Simulation summary

formula, space group, method, remark, result
RbUH2Br8, P-1, r²SCAN+rVV10, -, mean Rb Bader volume 29.7 Å³; mean U Bader volume 18.5 Å³; mean H Bader volume 5.5 Å³; mean Br Bader volume 39.2 Å³
Ti₄GeC₂As, P-6m2, r²SCAN, -, bare Drude plasma energy 3.35 eV; unscreened plasma energy (minimum over polarisation directions) 2.47 eV; lowest bulk plasmon energy 20.38 eV; opaque-surface solar absorptance α_sol 46 %; daylight transmission at 10 nm thickness 27 %; spectral width of the hyperbolic regime 0.00 eV
Fr₂Li₂P₂S₆, C2/m, r²SCAN+rVV10 shifted to the HSE06 gap, -, n at 589 nm along the indicatrix axis 31° from the crystallographic c axis 2.01; refractive index at 589 nm in a direction 39° from the a axis 2.06; n_b(589 nm) 2.12
Cu(BF4)2, C2/m, r²SCAN+rVV10, -, minimum B–F interatomic distance 1.34 angstrom; minimum Cu–F interatomic distance 1.94 angstrom
MgTi2Sn, P4/mmm, r²SCAN, -, volume-normalised absorption cross-section of a small spherical particle in water over 400–700 nm 16 μm²/μm³; volume-normalised absorption cross-section of a small spherical particle in water over 700–1350 nm 5.2 μm²/μm³
Sr₃Sc(BO₃)₃, R-3, r²SCAN, -, second-order elastic constant C11 140 GPa; second-order elastic constant C12 51.1 GPa; second-order elastic constant C13 55.8 GPa; second-order elastic constant C33 197 GPa; second-order elastic constant C44 50.5 GPa; second-order elastic constant C14 -1.4 GPa
Er₅O₄(SeO₃)₂Cl₃, C2/m, HSE, 4f levels left out, calculated minimum direct band gap 5.69 eV
Ba₃MgIrO₆, R-3c, r²SCAN, -, electron effective mass 5.40 mₑ